1. monoclinic Fe5Ni7 (C2/m): PBEsol+DMFT at 600 K with a fixed double counting, paramagnetic gap in the paramagnetic DMFT spectral function 0.0 eV, largest single-axis instantaneous local moment from dynamical mean-field theory 2.60 μB, DMFT persistent local moment 2.27 μB
2. MgNi6As4 (P-6m2): PBEsol+DMFT at 600 K with a fixed double counting, paramagnetic gap in the paramagnetic DMFT spectral function 0.0 eV, DMFT mass enhancement 1.30, γ_DMFT per f.u. 16.2 mJ/(mol K²), largest single-axis instantaneous local moment from dynamical mean-field theory 1.00 μB, maximum persistent local moment μ_loc (one Cartesian component, paramagnetic DMFT) 0.06 μB